According to r2SCAN + SOC, Rb5AuO2Te in P4/mmm, tetragonal has a r2SCAN+SOC band gap of 1.29 eV. At the r2SCAN + SOC level, RbAsF4 in P21 shows a r2SCAN+SOC band gap of 5.19 eV. At the r2SCAN + SOC level, SrInAlF6 in P312 shows a r2SCAN+SOC band gap of 4.31 eV. At the r2SCAN + SOC level, silver hexafluoroantimonate in Fm-3m, cubic shows a r2SCAN+SOC band gap of 2.12 eV. According to r2SCAN + SOC, BiN2F5 in Immm, orthorhombic has a r2SCAN+SOC band gap of 3.15 eV. At the r2SCAN + SOC level, MgZr(BO3)2 in R-3 shows a r2SCAN+SOC band gap of 4.84 eV. According to r2SCAN + SOC, CsNa2LiF4 in Cmcm, orthorhombic has a r2SCAN+SOC band gap of 6.99 eV. At the r2SCAN + SOC level, NaTlGa2Te4 in I422, tetragonal shows a r2SCAN+SOC band gap of 1.05 eV.